First-principles data

According to HSE06+BSE, CdHfF6 (Fm-3m) has a ground-state direct-exciton binding energy of 2.324 eV, a threshold energy for strong absorption (10 per micrometer) of 6.563 eV, a reflectance at 589 nm of 4.009 % and a refractive index at a wavelength of 589 nm of 1.501. At the DFT-PBEsol level, AlCuPt<sub>2</sub>W<sub>2</sub> (P2<sub>1</sub>/m) shows a calculated E<sub>gap</sub> of 0.00 eV. According to DFT-r2SCAN, CsO<sub>4</sub>Rb<sub>2</sub>Rh (I-4m2) has an average volume per atom of 20.7 Å3/atom. At the DFT-r2SCAN level, GePdZr (P-6m2) shows a v<sub>L</sub> (polycrystal) of 5.266 km s⁻¹, an isotropic aggregate V<sub>S</sub> of 2.761 km s⁻¹ and a Θ<sub>D</sub> (elastic) of 356.0 K. According to DFT-r2SCAN, MnO<sub>3</sub>Ti-II (at 5 GPa) has a cell length a of 5.139 angstrom, a cell length c of 13.64 angstrom, a volumetric mass density of 4.816 g/cm3, an average nearest-neighbor distance of 1.909 angstrom, a shortest O–neighbor distance in the first coordination shell of 1.869 angstrom and a first-shell O bond distance (max.) of 2.231 angstrom. In experiments on MnO3Ti (II, R3c) at ambient pressure, a = 5.205, c = 13.699 Å (298 K). In experiments on MnO3Ti (LiNbO3 structure (MnO3Ti-II), R3c) at ambient pressure, the density is 4.68 g/cm³. According to EAM (force field), CoFe<sub>9</sub>Pt<sub>2</sub> (C2/m) (+4.5% biaxial strain in the (001) plane) has a ΔE vs. the undeformed cell of 46.82 meV atom⁻¹ and a mean in-plane stress (negative in compression) of 12.81 GPa. At the OFR2 level, Ti6RhPd (Pm-3) shows a formation energy per atom of -0.37 eV atom⁻¹. According to DFT-r2SCAN, FMg<sub>2</sub>N (Fd-3m) has a calculated E<sub>gap</sub> of 1.40 eV. According to DFT-PBEsol, CaZnOTe (P63mc) has a static relative permittivity of 13.5. At the PET-OMat-S (machine-learned potential) level, Mo<sub>2</sub>OsTe<sub>4</sub> (P-1) shows a wavenumber of the lowest-lying optical phonon at the Brillouin zone centre (negative if imaginary) of 63.73 1/cm. According to DFT-PBEsol, AlHfTaO6 (P42nm) has a formation energy per atom of -3.18 eV atom⁻¹. At the DFT-PBEsol level, Be<sub>3</sub>MgS<sub>3</sub>Se (Pmm2) shows a formation energy per atom of -1.05 eV atom⁻¹. According to HSE06+D3, CH4N2O (Pnma) (at 2 GPa) (remark: doubtful: two programs disagree under rVV10) has a cell length a of 7.036 angstrom and a volume change of -10.04 %. At the DFT-r2SCAN level, VMoPtNi (Pmmm) shows a DOS within ~0.2 eV of E<sub>F</sub> of 0.872 states/eV per atom and a Fermi velocity averaged over the Fermi surface of 3.223 10⁵ m/s. According to MACE-MPA-0 (machine-learned potential), Co<sub>3</sub>Pd<sub>2</sub> (P4/mmm) has a Hill-averaged shear modulus G<sub>H</sub> of 85.22 GPa, an aggregate Young's modulus Y (VRH) of 220.3 GPa, a c<sub>11</sub> of 306.0 GPa, a c<sub>12</sub> of 67.40 GPa, a c<sub>13</sub> of 150.4 GPa and a c<sub>33</sub> of 248.2 GPa. At the mTASK level, B<sub>2</sub>GeMnO<sub>6</sub> (R-3) (spins ferromagnetic) shows an average electron effective mass of 0.63 m_e.